Calculated properties

stannite-type Cu2ZnSiSe4 | r2SCAN | maximum polar-mode LO frequency ωLO: 417 cm⁻¹
CuZrF6·4H2O [P21/c] | r²SCAN+rVV10 and HSE06 | maximum polar-mode LO frequency ωLO: 3577 cm⁻¹
GaSiPS [No. 156] | r²SCAN and r²SCAN+rVV10 | maximum polar-mode LO frequency ωLO: 495 cm⁻¹
LaBiO3 [No. 62] | r2SCAN | maximum polar-mode LO frequency ωLO: 607 cm⁻¹
Na4P2S6 [No. 12] | r2SCAN | maximum polar-mode LO frequency ωLO: 611 cm⁻¹
KSbF4 [No. 59] | r2SCAN | maximum polar-mode LO frequency ωLO: 569 cm⁻¹
La3CuGeSe7 [No. 173] | r²SCAN and r²SCAN+rVV10 | maximum polar-mode LO frequency ωLO: 305 cm⁻¹
Ag3NbTe2Se2 [No. 35] | r²SCAN and r²SCAN+rVV10 | maximum polar-mode LO frequency ωLO: 288 cm⁻¹
Ba2CaWN4 [Fddd] | r2SCAN | maximum polar-mode LO frequency ωLO: 906 cm⁻¹
Sr2Ir(OH)8 [No. 14] | r²SCAN and HSE06 | maximum polar-mode LO frequency ωLO: 3761 cm⁻¹
Sr6ZrO8 [No. 225] | r2SCAN | maximum polar-mode LO frequency ωLO: 527 cm⁻¹
CaPtGeO6 [No. 163] | PBEsol+U | maximum polar-mode LO frequency ωLO: 638 cm⁻¹
Hg2P3Cl [No. 15] | r2SCAN | maximum polar-mode LO frequency ωLO: 441 cm⁻¹
LiFeGe2O6 [No. 15] | r²SCAN+U and HSE06 | maximum polar-mode LO frequency ωLO: 909 cm⁻¹
AgMoF6 [No. 2] | r²SCAN+U and HSE06 | maximum polar-mode LO frequency ωLO: 720 cm⁻¹
K2B12H12 [No. 202] | r2SCAN | maximum polar-mode LO frequency ωLO: 2581 cm⁻¹
Y2ScSbO7 [No. 74] | r2SCAN | maximum polar-mode LO frequency ωLO: 795 cm⁻¹
SrSiP2 [I-42d] | r2SCAN | maximum polar-mode LO frequency ωLO: 525 cm⁻¹
YBO2Se [No. 36] | r2SCAN | maximum polar-mode LO frequency ωLO: 1587 cm⁻¹
Ca2AgF6 [No. 2] | r²SCAN and HSE06 | maximum polar-mode LO frequency ωLO: 495 cm⁻¹
double perovskite Ba2YSbO6 [No. 225] | r2SCAN | maximum polar-mode LO frequency ωLO: 715 cm⁻¹
K2Te2O5 [No. 14] | r2SCAN | maximum polar-mode LO frequency ωLO: 787 cm⁻¹
beta-Zn2V2O7 | r2SCAN | maximum polar-mode LO frequency ωLO: 1010 cm⁻¹
Rb2MoAs2O9 [No. 2] | r2SCAN | maximum polar-mode LO frequency ωLO: 979 cm⁻¹
TaMnRuSn [No. 216] | r2SCAN | maximum polar-mode LO frequency ωLO: 298 cm⁻¹
Sr2DyMoO6 [No. 14] | r²SCAN+U and HSE06 | maximum polar-mode LO frequency ωLO: 730 cm⁻¹
LaZnPO [No. 129] | r2SCAN | maximum polar-mode LO frequency ωLO: 547 cm⁻¹
6H-A phase of Ba3NiSb2O9 | r²SCAN+U and HSE06 | maximum polar-mode LO frequency ωLO: 740 cm⁻¹
Na2Mn3Cl8 [R-3m] | r²SCAN+U and HSE06 | maximum polar-mode LO frequency ωLO: 285 cm⁻¹
C11H10Cl2N4OZn [Fdd2] | r²SCAN and r²SCAN+rVV10 | maximum polar-mode LO frequency ωLO: 3412 cm⁻¹
HfZrON2 [No. 107] | r2SCAN | maximum polar-mode LO frequency ωLO: 943 cm⁻¹
Mg2ZnN2 [No. 12] | r2SCAN | maximum polar-mode LO frequency ωLO: 731 cm⁻¹